crystal  system  theory  remark  result
amorphous In-Zn oxide (In:Zn = 1:1)  O atom (bonded to 4 In; 2.57 Å from the defect) at an O vacancy holding one H (charge +1; as H on metal; the missing O was bonded to 3 In and 1 Zn; nearest metals Zn at 2.0 Å, In at 2.2 Å, In at 2.2 Å, In at 2.7 Å and Zn at 3.3 Å)  LAK on r2SCAN geometries  such values missed their lab check; a learned potential made the glass  ¹⁷O quadrupole coupling constant (C_Q) 2.49 MHz
a-InGaZnO (In:Ga:Zn = 10:1:1)  O atom (bonded to 3 In and 1 Zn at 2.13 to 2.28 Å), quenched structure 2, no defects  r2SCAN with semicore states  such values missed their lab check; a learned potential made the glass  ¹⁷O quadrupole coupling constant (C_Q) 4.41 MHz
amorphous Ga-Zn-O with Ga:Zn = 1:5  O atom (bonded to 2 Ga and 1 Zn; 2.97 Å from the defect) at an O vacancy holding one H (charge +1; as H on metal; the missing O was bonded to 1 Ga and 2 Zn; nearest metals Ga at 1.9 Å, Zn at 2.0 Å, Zn at 2.6 Å, Zn at 2.8 Å and Zn at 2.9 Å)  HSE06 on r2SCAN geometries  such values missed their lab check; a learned potential made the glass; includes a lasting rearrangement of the glass  ¹⁷O quadrupole coupling constant (C_Q) 5.12 MHz
InGaZnO₄ in the amorphous state  O atom (bonded to 1 In, 1 Ga and 2 Zn; 3.13 Å from the defect) at an O vacancy holding two H (charge +2; as one H on metal and a hydroxyl; the missing O was bonded to 1 In, 1 Ga and 1 Zn; nearest metals Ga at 1.8 Å, In at 2.4 Å, Zn at 2.5 Å, Zn at 3.0 Å and Ga at 3.6 Å)  HSE06 on r2SCAN geometries  such values missed their lab check; a learned potential made the glass  ¹⁷O quadrupole coupling constant (C_Q) 3.77 MHz
a-InGaZnO (In:Ga:Zn = 3:1:2)  O atom (bonded to 1 Ga and 3 Zn; 2.55 Å from the defect) at an O vacancy (charge 0; the missing O was bonded to 1 In, 1 Ga and 2 Zn; nearest metals Ga at 1.8 Å, Zn at 1.9 Å, Zn at 2.4 Å, In at 2.5 Å and In at 3.4 Å)  r2SCAN  such values missed their lab check; a learned potential made the glass  ¹⁷O quadrupole coupling constant (C_Q) 4.49 MHz; asymmetry parameter of the nuclear quadrupole interaction 0.32
amorphous In-Ga-Zn oxide (In:Ga:Zn = 1:1:2)  O atom (bonded to 1 Ga and 2 Zn at 1.80 to 1.95 Å), defect-free, quenched sample 2  r2SCAN with semicore states  such values missed their lab check; a learned potential made the glass  ¹⁷O quadrupole coupling constant (C_Q) 4.41 MHz
a-InGaZnO (In:Ga:Zn = 1:3:2)  O atom (bonded to 3 Ga at 1.85 to 1.94 Å), quenched structure 1, no defects  LAK on r2SCAN geometries  such values missed their lab check; a learned potential made the glass  ¹⁷O quadrupole coupling constant (C_Q) 4.90 MHz
amorphous Ga-Zn oxide (Ga:Zn = 1:1)  O atom (bonded to 1 Ga and 3 Zn at 1.94 to 2.05 Å), defect-free, quenched sample 1  r2SCAN  such values missed their lab check; a learned potential made the glass; the sign means little, as η is near 1  ¹⁷O quadrupole coupling constant (C_Q) -1.87 MHz; asymmetry parameter of the nuclear quadrupole interaction 0.94
Ga₂O₃ in the amorphous state  O atom (bonded to 2 Ga; to 3 Ga without the defect; 2.11 Å from the defect) at an O vacancy (charge +2; the missing O was bonded to 3 Ga; nearest metals Ga at 1.9 Å, Ga at 2.0 Å, Ga at 2.1 Å, Ga at 2.7 Å and Ga at 2.9 Å)  LAK on r2SCAN geometries  such values missed their lab check; a learned potential made the glass  ¹⁷O quadrupole coupling constant (C_Q) 4.66 MHz
amorphous Ga-Zn-O with Ga:Zn = 5:1  O atom (bonded to 2 Ga and 1 Zn at 1.81 to 2.02 Å), quenched structure 2, no defects  LAK on r2SCAN geometries  such values missed their lab check; a learned potential made the glass  ¹⁷O quadrupole coupling constant (C_Q) 5.82 MHz
a-InGaZnO (In:Ga:Zn = 3:1:1)  O atom (bonded to 2 In and 1 Ga at 1.87 to 2.41 Å), quenched structure 3, no defects  HSE06 on r2SCAN geometries  such values missed their lab check; a learned potential made the glass  ¹⁷O quadrupole coupling constant (C_Q) 4.26 MHz
amorphous In-Ga oxide (In:Ga = 3:1)  O atom (bonded to 3 In and 1 Ga; 3.29 Å from the defect) at interstitial H (charge -1; as a hydroxyl; nearest metals In at 2.6 Å, In at 2.7 Å, In at 2.8 Å, In at 2.9 Å and In at 3.1 Å)  r2SCAN  such values missed their lab check; a learned potential made the glass; it may ionize in a larger cell; metals trap two of the electrons, and in HSE06 such forms are almost never as stable as charge +1  ¹⁷O quadrupole coupling constant (C_Q) 1.76 MHz; asymmetry parameter of the nuclear quadrupole interaction 0.47
a-InGaZnO (In:Ga:Zn = 5:1:3)  O atom (bonded to 1 In and 2 Zn; to 2 In and 2 Zn without the defect; 3.71 Å from the defect) at interstitial H (charge +1; as a hydroxyl; nearest metals Zn at 2.3 Å, Zn at 2.6 Å, In at 2.6 Å, In at 2.6 Å and Ga at 2.8 Å)  r2SCAN  such values missed their lab check; a learned potential made the glass  ¹⁷O quadrupole coupling constant (C_Q) -3.85 MHz; asymmetry parameter of the nuclear quadrupole interaction 0.75
a-InGaZnO (In:Ga:Zn = 4:1:1)  O atom (bonded to 3 In and 1 Zn; 2.59 Å from the defect) at an O vacancy holding one H (charge -1; as H on metal; the missing O was bonded to 3 In and 1 Ga; nearest metals In at 2.2 Å, In at 2.2 Å, Ga at 2.6 Å, In at 2.9 Å and In at 3.0 Å)  LAK on r2SCAN geometries  such values missed their lab check; a learned potential made the glass; metals trap two of the electrons, and in HSE06 such forms are almost never as stable as charge +1; includes a lasting rearrangement of the glass  ¹⁷O quadrupole coupling constant (C_Q) 3.08 MHz
amorphous In-Zn-O with In:Zn = 2:1  O atom (bonded to 1 In and 2 Zn; 2.81 Å from the defect) at an O vacancy (charge +2; the missing O was bonded to 3 In and 1 Zn; nearest metals Zn at 1.9 Å, In at 2.3 Å, In at 2.6 Å, In at 2.7 Å and In at 3.2 Å)  r2SCAN  such values missed their lab check; a learned potential made the glass  ¹⁷O quadrupole coupling constant (C_Q) 5.94 MHz; asymmetry parameter of the nuclear quadrupole interaction 0.64
amorphous In-Ga oxide (In:Ga = 1:1)  O atom (bonded to 1 In and 2 Ga; 3.09 Å from the defect) at an O vacancy holding one H (charge +1; as H on metal; the missing O was bonded to 1 In and 2 Ga; nearest metals Ga at 1.8 Å, In at 2.0 Å, Ga at 2.7 Å, Ga at 3.0 Å and In at 3.2 Å)  HSE06 on r2SCAN geometries  such values missed their lab check; a learned potential made the glass  ¹⁷O quadrupole coupling constant (C_Q) 5.92 MHz
amorphous In-Ga-O with In:Ga = 1:5  O atom (bonded to 3 Ga at 1.82 to 1.91 Å), quenched structure 2, no defects  r2SCAN with semicore states  such values missed their lab check; a learned potential made the glass  ¹⁷O quadrupole coupling constant (C_Q) 6.62 MHz
amorphous In-Zn-O with In:Zn = 1:3  O atom (bonded to 1 In and 3 Zn; 3.58 Å from the defect) at interstitial H (charge +1; as a hydroxyl; nearest metals Zn at 2.4 Å, Zn at 2.4 Å, Zn at 2.4 Å, In at 2.5 Å and In at 2.7 Å)  r2SCAN  such values missed their lab check; a learned potential made the glass; the sign means little, as η is near 1  ¹⁷O quadrupole coupling constant (C_Q) -2.37 MHz; asymmetry parameter of the nuclear quadrupole interaction 0.92
a-InGaZnO (In:Ga:Zn = 2:1:1)  O atom (bonded to 2 In and 2 Zn; 3.21 Å from the defect) at interstitial H (charge -1; as H on metal; nearest metals Zn at 1.7 Å, In at 2.0 Å, Ga at 2.7 Å, In at 3.2 Å and In at 3.3 Å)  r2SCAN  such values missed their lab check; a learned potential made the glass; usually not the lowest form at this charge  ¹⁷O quadrupole coupling constant (C_Q) -1.80 MHz; asymmetry parameter of the nuclear quadrupole interaction 0.43
amorphous In-Zn-O with In:Zn = 5:1  O atom (bonded to 4 In at 2.11 to 2.38 Å), quenched structure 1, no defects  r2SCAN with semicore states  such values missed their lab check; a learned potential made the glass  ¹⁷O quadrupole coupling constant (C_Q) -2.24 MHz
a-InGaZnO (In:Ga:Zn = 2:1:2)  O atom (bonded to 2 In, 1 Ga and 1 Zn at 1.88 to 2.32 Å), quenched structure 3, no defects  HSE06 on r2SCAN geometries  such values missed their lab check; a learned potential made the glass  ¹⁷O quadrupole coupling constant (C_Q) 3.21 MHz
a-InGaZnO (In:Ga:Zn = 2:2:1)  O atom (bonded to 3 Ga at 1.87 to 1.91 Å), quenched structure 8, no defects  r2SCAN with semicore states  such values missed their lab check; a learned potential made the glass  ¹⁷O quadrupole coupling constant (C_Q) 5.28 MHz
amorphous In-Ga-Zn oxide (In:Ga:Zn = 4:2:3)  O atom (bonded to 2 In, 1 Ga and 1 Zn; 3.36 Å from the defect) at interstitial H (charge +1; as a hydroxyl; nearest metals Zn at 2.5 Å, Zn at 2.7 Å, Zn at 2.8 Å, In at 2.9 Å and Ga at 3.6 Å)  r2SCAN  such values missed their lab check; a learned potential made the glass  ¹⁷O quadrupole coupling constant (C_Q) 1.47 MHz; asymmetry parameter of the nuclear quadrupole interaction 0.84
amorphous In-Zn-O with In:Zn = 1:2  O atom (bonded to 1 In and 3 Zn at 1.94 to 2.31 Å), quenched structure 1, no defects  HSE06 on r2SCAN geometries  such values missed their lab check; a learned potential made the glass; the sign means little, as η is near 1  ¹⁷O quadrupole coupling constant (C_Q) 1.96 MHz